Calculated properties

monoclinic CaBiZnVO$_{6}$ (P2$_{1}$/m, monoclinic) was studied in DFT (r2SCAN), where its elastic shear modulus equals 32 GPa and its elastic modulus equals 86 GPa.
Within DFT (r2SCAN), tetragonal Zr$_{2}$Si (dizirconium silicide) (I4/mcm, tetragonal) is found to have an elastic shear modulus of 96 GPa and an elastic modulus of 232 GPa.
Within r2SCAN+rVV10, monoclinic KYTiSnO$_{6}$ (P2$_{1}$/c, monoclinic) is found to have an elastic shear modulus of 55 GPa and an elastic modulus of 143 GPa.
orthorhombic WAl$_{6}$ (Cmcm, orthorhombic) was studied in DFT (r2SCAN), where its elastic shear modulus equals 56 GPa and its elastic modulus equals 142 GPa.
tetragonal RbBa$_{4}$Nb$_{13}$O$_{22}$ (I4mm, tetragonal) was studied in DFT (r2SCAN), where its elastic shear modulus equals 91 GPa and its elastic modulus equals 229 GPa.
hexagonal Ba$_{5}$Sb$_{3}$ (P6$_{3}$/mcm, hexagonal) was studied in r2SCAN+rVV10, where its elastic shear modulus equals 15 GPa and its elastic modulus equals 38 GPa.
Within r2SCAN+rVV10, orthorhombic Rb$_{2}$K$_{4}$Mg$_{3}$Si$_{3}$Te$_{6}$Se$_{6}$ (Cmm2, orthorhombic) is found to have an elastic shear modulus of 13 GPa and an elastic modulus of 33 GPa.
Within r2SCAN+rVV10, triclinic Cu$_{2}$Zn$_{2}$Ge$_{3}$I$_{12}$ (P-1, triclinic) is found to have an elastic shear modulus of 9 GPa and an elastic modulus of 24 GPa.
Within r2SCAN+D4, trigonal Zn$_{2}$NCl (P-3m1, trigonal) is found to have an elastic shear modulus of 22 GPa and an elastic modulus of 56 GPa.
hexagonal Ba$_{3}$Ca$_{4}$H$_{12}$BrCl (P-6, hexagonal) was studied in DFT (r2SCAN), where its elastic shear modulus equals 25 GPa and its elastic modulus equals 61 GPa.
Within r2SCAN+rVV10, PtInTe (Pbca) is found to have an elastic shear modulus of 51 GPa and an elastic modulus of 132 GPa.
Within r2SCAN+rVV10, rhombohedral Sc$_{2}$SiTe (R-3m, rhombohedral) is found to have an elastic shear modulus of 45 GPa and an elastic modulus of 112 GPa.
Within DFT (r2SCAN), LiScZr11O23 (P1) is found to have an elastic shear modulus of 90 GPa and an elastic modulus of 233 GPa.
Within DFT (r2SCAN), rhombohedral KNa$_{3}$GeNb$_{2}$TeO$_{12}$ (R3, rhombohedral) is found to have an elastic shear modulus of 42 GPa and an elastic modulus of 108 GPa.
Within r2SCAN+rVV10, RaB2O4 (Pnnm) is found to have an elastic shear modulus of 39 GPa and an elastic modulus of 101 GPa.
Within DFT (r2SCAN), cubic Ni$_{16}$Si$_{31}$B (I-43m, cubic) is found to have an elastic shear modulus of 56 GPa and an elastic modulus of 152 GPa.
Within r2SCAN+rVV10, monoclinic K$_{2}$Si$_{7}$As$_{6}$ (C2/m, monoclinic) is found to have an elastic shear modulus of 16 GPa and an elastic modulus of 41 GPa.
trigonal Zn$_{7}$BeTeSe$_{7}$ (P3m1, trigonal) was studied in DFT (r2SCAN), where its elastic shear modulus equals 30 GPa and its elastic modulus equals 77 GPa.
Within DFT (r2SCAN), rhombohedral La$_{3}$MgRu$_{9}$Rh$_{6}$InAs$_{48}$ (R-3, rhombohedral) is found to have an elastic shear modulus of 84 GPa and an elastic modulus of 207 GPa.
rhombohedral Hf$_{4}$OsIrPd$_{2}$Sn$_{2}$AsTe (R3m, rhombohedral) was studied in DFT (r2SCAN), where its elastic shear modulus equals 65 GPa and its elastic modulus equals 171 GPa.
FeAu2Al2 (I4/mmm) was studied in DFT (r2SCAN), where its elastic shear modulus equals 51 GPa and its elastic modulus equals 137 GPa.
Within r2SCAN+U, NZP-type SrTi$_{4}$(PO$_{4}$)$_{6}$ is found to have an elastic shear modulus of 55 GPa and an elastic modulus of 131 GPa.
Sc7C5 (C2/m) was studied in r2SCAN+rVV10, where its elastic shear modulus equals 50 GPa and its elastic modulus equals 132 GPa.
orthorhombic HgSn$_{7}$S$_{8}$ (Pmc2$_{1}$, orthorhombic) was studied in r2SCAN+rVV10, where its elastic shear modulus equals 17 GPa and its elastic modulus equals 43 GPa.
Within r2SCAN+D4, monoclinic Y$_{2}$Te$_{3}$ (yttrium sesquitelluride) (C2/m, monoclinic) is found to have an elastic shear modulus of 15 GPa and an elastic modulus of 38 GPa.
Ru5Si3 (Pbam) was studied in DFT (r2SCAN), where its elastic shear modulus equals 123 GPa and its elastic modulus equals 319 GPa.
trigonal Al$_{4}$N$_{5}$H$_{3}$ (P3, trigonal) was studied in DFT (r2SCAN), where its elastic shear modulus equals 38 GPa and its elastic modulus equals 100 GPa.
Within r2SCAN+rVV10, tetragonal CaB$_{2}$C$_{2}$ (I4/mcm, tetragonal) is found to have an elastic shear modulus of 105 GPa and an elastic modulus of 254 GPa.
Ga2Te3 (C2221) was studied in r2SCAN+rVV10, where its elastic shear modulus equals 21 GPa and its elastic modulus equals 53 GPa.
Within r2SCAN+U, tetragonal TiVO$_{4}$ (I4$_{1}$md, tetragonal) is found to have an elastic shear modulus of 118 GPa and an elastic modulus of 307 GPa.
Ca2Zr3O8 (R-3m) was studied in DFT (r2SCAN), where its elastic shear modulus equals 59 GPa and its elastic modulus equals 151 GPa.
Within r2SCAN+rVV10, rhombohedral Mo$_{2}$Sb$_{2}$O$_{11}$ (R32, rhombohedral) is found to have an elastic shear modulus of 28 GPa and an elastic modulus of 67 GPa.